{"compound": "Ge3 Si1 Ti2 V2", "space_group": "Fmm2", "method": "DFT (PBEsol)", "mean distance from Si to its 12 nearest neighbours [Å]": 2.742}